crystal, symmetry, method, remark, E_form [eV atom⁻¹], lab value
intermetallic Zr5Ru4Ni, P4/mmm, HSE06 hybrid DFT, doubtful: it includes the strain energy of another functional's geometry, -0.7, -
Hf6AlN (hafnium aluminum nitride), R-3, GGA-PBEsol, -, -0.6, -
Li2GeSO2, Cc, GGA-PBEsol, -, -1.5, -
LaAlSi2 (lanthanum aluminum silicide), P-3m1, HSE06 hybrid DFT, doubtful: it includes the strain energy of another functional's geometry, -0.6, -
Pb3Si3C4Ge2, Cm, r2SCAN meta-GGA, -, 0.7, -
HfSn2SiO8, Immm, WC, doubtful: it includes the strain energy of another functional's geometry, -2.3, -
intermetallic Ta3W2Mo, P2/m, r2SCAN+SOC, doubtful: it includes the strain energy of another functional's geometry, -0.1, -
B4P3As, P3m1, PET-MAD-S 1.6+D3(BJ) (machine-learned potential), -, -0.4, -
intermetallic FePtPd6Ni8, Cmmm, SevenNet-l3i5 (machine-learned potential), -, 0.0, -
BaLa3Mg10Si6 (barium lanthanum magnesium silicide), I4mm, GGA-PBEsol, -, -0.3, -
SnGe3Se3Te, R3m, GGA-PBEsol, -, -0.2, -
Ti2V6C4AsP3, Cm, r2SCAN meta-GGA, -, -0.9, -
V5Sb4 (vanadium antimonide), I4/m, r2SCAN+D3(BJ)+SOC, doubtful: it includes the strain energy of another functional's geometry, -0.2, -
MgZn5STe4Se, Pm, GGA-PBEsol, -, -0.6, -
Sr2AuAsO6, C2/m, HSE06 hybrid DFT, -, -1.7, -
andalusite (Al2SiO5), -, MACE-MPA-0 (machine-learned potential), -, -3.1, "formation enthalpy -2576.8 kJ/mol, or -3.3383 eV/atom (andalusite, 298.15 K)"